{"formula": "Mg6Ni5O12", "sg": "P3121", "case": "temperature: 300", "xc": "Boltzmann equation in PET-OMat, on a structure that the potential relaxed and DFT didn't", "orientationally averaged κph at T = 300 K from the BTE with MLIP force constants [W/(m·K)]": 5.19, "κph at 300 K along the most thermally conductive direction, from the BTE using a machine learning potential (MLP) [W/(m·K)]": 5.41, "min. principal κL (300 K, BTE, MLIP) [W/(m·K)]": 4.75, "κph anisotropy ratio (max/min, 300 K, MLFF + BTE)": 1.14, "isotopically pure mean κL at 300 K (MLIP, BTE) [W/(m·K)]": 5.25, "average phonon linewidth-to-frequency ratio at 300 K from the Boltzmann transport equation with a machine-learned interatomic potential [%]": 2.56}
{"formula": "rhombohedral Sb2Te3", "sg": "R-3m", "xc": "AMSET without the carriers' screening of phonons (r2SCAN's bands fitted to HSE06's, with spin-orbit coupling)", "AMSET-predicted Seebeck coefficient α at 900 K for 10¹⁹ cm⁻³ electron doping [uV/K]": -133, "intrinsic electron–polar-phonon scattering rate at 900 K [per ps]": 69.0}
{"formula": "CuAlAs4", "sg": "P41", "case": "(111) face", "xc": "r2SCAN", "remark": "may be polar", "surface formation energy [J/m2]": 0.71}
{"formula": "LiGeS", "sg": "P-3m1", "xc": "r2SCAN", "modulus of rigidity [GPa]": 27, "Young's modulus [GPa]": 66}
{"formula": "NaZn2AlTe4", "sg": "I-42m", "case": "(110) face", "xc": "r2SCAN+rVV10", "surface formation energy [J/m2]": 0.38}
{"formula": "NbNOF6", "sg": "R3", "case": "(2-1-13) face", "xc": "r2SCAN+rVV10", "remark": "perhaps lowered by a distortion", "surface formation energy [J/m2]": 0.20}
{"formula": "Mo2AlSi3", "sg": "P3112", "case": "spin-orbit: if heavy", "xc": "r2SCAN", "Allen–Dynes logarithmic average frequency [meV]": 29.1, "product λ⟨ω²⟩ of EPC constant and mean square phonon frequency in r2SCAN, with any SOC correction [meV²]": 219}
{"formula": "KAl2GeAs", "sg": "P-3m1", "case": "(01-12) face", "xc": "r2SCAN+rVV10", "valence band maximum below the vacuum level [eV]": 3.41}